DFT results

When a Ta_{i} center in wurtzite AlN is calculated with r²SCAN (remark: this charge state isn't settled), the nearest-neighbour Ta–N distance, charge state +2 is 2.18 Å and the nearest-neighbour Ta–N distance, charge state +1 is 2.20 Å.